DFT results

crystal  symmetry  system  theory  work function [eV]  measured
hcp Mg  P63/mmc  (11-20) surface  r2SCAN  3.58  Mg (P63/mmc): work function = 3.7 eV (photoelectric)
Nb₂Zr₃Ge₃(101̄2) surface  #193  -  r2SCAN  3.96  -
Ti6Ge5  Ibam  (010) surface  r2SCAN+rVV10  4.51  -
Au₃Ag₂Ba(110) surface  #63  -  r2SCAN  3.85  -
K2NiF4-type Ba2RuO4  I4/mmm  (001) surface  r2SCAN  1.75  -
Pd₃Ba₅(110) surface  #12  -  r2SCAN  2.22  -
NiCaBN(001) surface  #129  spin polarization neglected  r2SCAN  1.74  -
Cu₂YP₂(101̄2) surface  #164  -  r2SCAN  4.68  -
Li3DyPd8Sn4  P4/mmm  (101) surface  r2SCAN  4.04  -
Y3AlO  Pm-3m  (221) surface  r2SCAN+rVV10  3.05  -
Pt₂Pd₃La(303̄1) surface  #191  -  r2SCAN  4.17  -
BaNi3As2  C2/m  (001) surface, no spin  r2SCAN  1.56  -